At the PBE0 level, orthorhombic CaBeH4 (space group Cmcm, orthorhombic) shows a theoretical electronic band gap of 5.4 eV.
At the r2SCAN+U level, CoRhCl6 (space group C2) shows a magnetization M of 0.2 Bohr magnetons per atom.
According to r2SCAN+U, monoclinic MgFeMo2O8 (space group C2/m, monoclinic) (remark: the magnetic order is undecided) has a site magnetic moment (max.) of 3.46 μ_B and a saturation magnetization of 0.29 T.
At the hybrid DFT (HSE06) level, cubic Ra2LaReO6 (space group Fm-3m, cubic) shows a theoretical electronic band gap of 1.0 eV.